Simulation summary

Pd3Au12In (P4/mmm) / DFT (r2SCAN) / average Bader volume of Pd: 15.4 Å3 / average Bader volume of Au: 17.8 Å3 / average Bader volume of In: 15.0 Å3
Nb4SnB2As (P-6m2, hexagonal) / DFT (r2SCAN) / formation energy per atom: -0.65 eV/atom
Sc5Mg2RuRh2 (P4/mbm, tetragonal) / DFT (r2SCAN) / EFG tensor eigenvalue V_zz for Mg: 0.62 ×10²¹ V/m² / η of the EFG at Mg: 0.55 / magnitude of the Mg quadrupole coupling constant: 3.00 MHz / highest Mg NQR frequency: 0.855 MHz / EFG tensor eigenvalue V_zz for Ru: -9.11 ×10²¹ V/m² / η of the EFG at Ru: 0.00
BaTiOF4 (Pbcm) / r2SCAN+SOC / VB spin splitting: 0.00 meV / valence-band spin-splitting constant: 0.00 eV Å / spin-orbit-induced spin splitting in the conduction band: 0.00 meV / SOC-induced spin-splitting parameter α (conduction band): 0.00 eV Å